Simulation summary

1. iron silicide Fe2Si [I4/mmm], (001) surface plane, film 4.4 angstroms in thickness: WC (remark: doubtful: it includes the strain energy of another functional's geometry) surface formation energy 3.05 J/m^2